{"compound": "La3Cu3BiSb3", "space_group": "R3c", "system": "(13-41) slab", "method": "r2SCAN", "surface energy per unit area [J/m²]": 0.99}
{"compound": "CsLiBe2I6", "space_group": "P1", "method": "r2SCAN, static, by perturbation theory", "static powder SHG coefficient [pm/V]": 2.20, "directional maximum of static d_SHG for like polarizations [pm/V]": 3.70}